At the r2SCAN level, an O vacancy with added H and F near the interface of amorphous Al₂O₃ on amorphous InGaZnO₄ (at a depth of 5.1 Å in amorphous Al₂O₃ from interface 1) (remark: one site in one model; not checked against measurements) shows a binding energy (positive if bound) relative to a free H atom and a free F atom (charge +1 before and after) of 7.26 eV and a binding energy (positive if bound) relative to a free H atom and a free F atom (charge 0 before and after) of 9.11 eV.
At the HSE06 level, an N vacancy with added H and F near the interface of Si3N4 on the polar faces of GaN (amorphous Si₃N₄ on GaN(0001) (Ga face), interface no. 1, 1.2 Å from the interface into the Si₃N₄) (remark: one site in one model; not checked against measurements) shows a binding energy (positive if bound) relative to a free H atom and a free F atom (Fermi level at the CBM of GaN) of 7.06 eV.